| crystal | case | functional | remark | result |
|---|---|---|---|---|
| In-Ga-Zn oxide (amorphous, 2:1:2 metal atomic ratio) | O atom (of a hydroxyl; neighbours Ga at 1.86 Å (which has 4 O), Zn at 2.00 Å (4 O); H at 0.975 Å; 0.97 Å from the defect) at interstitial H (charge +1; as a hydroxyl; nearest metals Ga at 2.4 Å, Zn at 2.4 Å, Ga at 2.9 Å, Zn at 3.0 Å and In at 3.3 Å) | LAK with a full core hole on r²SCAN geometries | such values missed their lab check; a learned potential made the glass | change in oxygen K-edge X-ray absorption onset energy from that of the same atom without the defect 2.34 eV; O K-edge XAS spectral centroid relative to that of the same atom in the absence of the defect 1.51 eV |
| amorphous InGaZnO4 (cooled at 270 K/ps) | O atom (of those within 4 Å) whose 1s level changes most at an O vacancy (charge +2) | r²SCAN with half a core hole | such values missed their lab check; a learned potential made the glass; some sites aren't minima in HSE06; some sites include a lasting rearrangement of the glass | defect-induced shift of the O K-edge XAS onset for the same atom (highest of 34 sites) 0.71 eV; O K-edge onset shift std. dev. (1σ, 34 sites) 0.50 eV; site-averaged O K-edge onset shift ΔE_onset for O bonded to 2 In and 1 Ga (4 sites, relative to the same atom in the defect-free cell) -0.62 eV; site-averaged O K-edge onset shift ΔE_onset for O bonded to 2 In and 2 Zn (3 sites, relative to the same atom in the defect-free cell) 0.45 eV; site-averaged O K-edge onset shift ΔE_onset for O bonded to 1 In and 2 Ga (6 sites, relative to the same atom in the defect-free cell) -0.13 eV; O K-edge XAS onset shift versus the same atom in the defect-free cell, averaged over 5 sites with 1 In, 1 Ga and 2 Zn neighbours -0.09 eV |
| amorphous In-Ga oxide (In:Ga = 1:1) | O atom (of a hydroxyl; neighbours Ga at 1.87 Å (which has 4 O), Ga at 1.88 Å (4 O); H at 1.014 Å; 1.01 Å from the defect) at interstitial H (charge +1; as a hydroxyl; nearest metals Ga at 2.3 Å, Ga at 2.4 Å, Ga at 2.7 Å, Ga at 2.8 Å and In at 2.9 Å) | r²SCAN with a full core hole | such values missed their lab check; a learned potential made the glass | change in oxygen K-edge X-ray absorption onset energy from that of the same atom without the defect 2.46 eV; O K-edge XAS spectral centroid relative to that of the same atom in the absence of the defect 1.31 eV |
| In-Ga-O in the amorphous phase (In:Ga at. ratio 1:2) | O atom (neighbours Ga at 1.89 Å (which has 5 O), Ga at 2.07 Å (5 O), In at 2.09 Å (5 O), In at 2.22 Å (6 O); 3.97 Å from the defect) at an O vacancy (charge +2; the missing O was bonded to 2 In and 1 Ga; nearest metals Ga at 2.1 Å, In at 2.4 Å, In at 2.7 Å, Ga at 3.0 Å and Ga at 3.4 Å) | r²SCAN with a full core hole | such values missed their lab check; a learned potential made the glass | change in oxygen K-edge X-ray absorption onset energy from that of the same atom without the defect 0.57 eV; O K-edge XAS spectral centroid relative to that of the same atom in the absence of the defect 0.47 eV |
| Ga-Zn-O in the amorphous phase (Ga:Zn at. ratio 2:1) | O atom (neighbours Ga at 1.83 Å (which has 4 O), Ga at 1.88 Å (4 O), Zn at 2.06 Å (4 O); 2.06 Å from the defect) at an O vacancy (charge +2; the missing O was bonded to 3 Ga; nearest metals Ga at 2.1 Å, Ga at 2.1 Å, Ga at 2.6 Å, Ga at 2.8 Å and Zn at 2.9 Å) | r²SCAN with half a core hole | such values missed their lab check; a learned potential made the glass | change in oxygen K-edge X-ray absorption onset energy from that of the same atom without the defect -0.33 eV; O K-edge XAS spectral centroid relative to that of the same atom in the absence of the defect -0.37 eV |
| In-Ga-Zn oxide (amorphous, 2:1:1 metal atomic ratio) | O atom (of a hydroxyl; neighbours Zn at 2.10 Å (which has 4 O), In at 2.21 Å (5 O), In at 2.28 Å (5 O); H at 1.007 Å; 1.01 Å from the defect) at interstitial H (charge +1; as a hydroxyl; nearest metals Ga at 2.5 Å, Zn at 2.6 Å, In at 2.7 Å, Zn at 2.8 Å and In at 3.0 Å) | r²SCAN with half a core hole | such values missed their lab check; a learned potential made the glass; includes a lasting rearrangement of the glass | change in oxygen K-edge X-ray absorption onset energy from that of the same atom without the defect 0.96 eV; O K-edge XAS spectral centroid relative to that of the same atom in the absence of the defect 1.32 eV |
| In-Ga-Zn oxide (amorphous, 2:2:1 metal atomic ratio) | O atom (of a hydroxyl; neighbours Ga at 1.93 Å (which has 4 O), Zn at 2.05 Å (4 O), In at 2.24 Å (6 O); H at 0.980 Å; 0.98 Å from the defect) at interstitial H (charge +1; as a hydroxyl; nearest metals Ga at 2.4 Å, Zn at 2.6 Å, In at 2.7 Å, Ga at 2.8 Å and In at 2.9 Å) | r²SCAN with half a core hole | such values missed their lab check; a learned potential made the glass | change in oxygen K-edge X-ray absorption onset energy from that of the same atom without the defect 2.58 eV; O K-edge XAS spectral centroid relative to that of the same atom in the absence of the defect 1.31 eV |
| In-Ga-O in the amorphous phase (In:Ga at. ratio 3:1) | O atom (of a hydroxyl; neighbours Ga at 1.94 Å (which has 4 O), In at 2.29 Å (5 O), In at 2.35 Å (6 O); H at 0.978 Å; 0.98 Å from the defect) at interstitial H (charge +1; as a hydroxyl; nearest metals Ga at 2.4 Å, In at 2.6 Å, In at 2.7 Å, In at 3.4 Å and In at 3.6 Å) | r²SCAN with a full core hole | such values missed their lab check; a learned potential made the glass | change in oxygen K-edge X-ray absorption onset energy from that of the same atom without the defect 2.09 eV; O K-edge XAS spectral centroid relative to that of the same atom in the absence of the defect 0.86 eV |
| Ga-Zn-O in the amorphous phase (Ga:Zn at. ratio 1:2) | O atom (neighbours Zn at 1.88 Å (which has 4 O), Zn at 1.89 Å (3 O), Zn at 1.91 Å (4 O); 3.21 Å from the defect) at an O vacancy (charge 0; the missing O was bonded to 1 Ga and 3 Zn; nearest metals Zn at 1.6 Å, Zn at 1.7 Å, Ga at 1.8 Å, Zn at 2.3 Å and Zn at 3.5 Å) | LAK with a full core hole on r²SCAN geometries | such values missed their lab check; a learned potential made the glass | change in oxygen K-edge X-ray absorption onset energy from that of the same atom without the defect -0.13 eV; O K-edge XAS spectral centroid relative to that of the same atom in the absence of the defect 0.17 eV |
| In-Ga-Zn oxide (amorphous, 3:2:1 metal atomic ratio) | O atom (neighbours Ga at 1.83 Å (which has 3 O), Ga at 1.88 Å (4 O), Zn at 2.01 Å (4 O); 1.74 Å from the defect) at an O vacancy (charge 0; the missing O was bonded to 1 In, 1 Ga and 1 Zn; nearest metals Zn at 2.1 Å, In at 2.3 Å, Ga at 2.5 Å, Ga at 2.6 Å and Zn at 3.2 Å) | LAK with a full core hole on r²SCAN geometries | such values missed their lab check; a learned potential made the glass | change in oxygen K-edge X-ray absorption onset energy from that of the same atom without the defect -0.54 eV; O K-edge XAS spectral centroid relative to that of the same atom in the absence of the defect 0.90 eV |
| amorphous Ga-Zn oxide (Ga:Zn = 5:1) | O atom (neighbours Ga at 1.87 Å (which has 4 O), Ga at 1.88 Å (4 O), Zn at 1.93 Å (4 O); 2.53 Å from the defect) at an O vacancy (charge 0; the missing O was bonded to 2 Ga and 1 Zn; nearest metals Ga at 1.6 Å, Ga at 1.6 Å, Zn at 2.3 Å, Ga at 2.9 Å and Ga at 3.2 Å) | r²SCAN with half a core hole | such values missed their lab check; a learned potential made the glass | change in oxygen K-edge X-ray absorption onset energy from that of the same atom without the defect 0.04 eV; O K-edge XAS spectral centroid relative to that of the same atom in the absence of the defect -0.15 eV |
| amorphous Ga-Zn oxide (Ga:Zn = 1:1) | O atom (neighbours Ga at 1.87 Å (which has 4 O), Zn at 1.90 Å (3 O), Zn at 1.97 Å (4 O), Zn at 2.15 Å (4 O); 2.75 Å from the defect) at an O vacancy (charge +2; the missing O was bonded to 4 Zn; nearest metals Zn at 2.3 Å, Zn at 2.5 Å, Zn at 2.7 Å, Zn at 2.7 Å and Ga at 3.3 Å) | r²SCAN with a full core hole | such values missed their lab check; a learned potential made the glass | change in oxygen K-edge X-ray absorption onset energy from that of the same atom without the defect 0.06 eV; O K-edge XAS spectral centroid relative to that of the same atom in the absence of the defect 0.12 eV |